{"compound": "a free-standing (111) film of 3 cation layers cut from polar orthorhombic (Pca21) HfO2", "system": "polar axis c, with 4 H2O taken up on each face per 45 Å² cell", "method": "r²SCAN+rVV10", "remark": "not checked against measurements; some molecules are loosely bound and turn easily; sensitive to the arrangement of H; the k-mesh can miss a band edge", "ionisation energy (polarization's positive face) [eV]": 5.18, "ionisation energy (polarization's negative face) [eV]": 7.64, "electron affinity (polarization's positive face) [eV]": 0.93, "electron affinity (polarization's negative face) [eV]": 3.39, "computed band gap (counting any surface states) [eV]": 4.25}
{"compound": "a free-standing (010) film of 6 cation layers cut from monoclinic (P21/c) ZrO2", "system": "bare", "method": "r²SCAN+rVV10", "remark": "not checked against measurements; the k-mesh can miss a band edge", "ionisation energy (mean of both faces) [eV]": 8.17, "electron affinity (mean of both faces) [eV]": 4.15, "computed band gap (counting any surface states) [eV]": 4.01}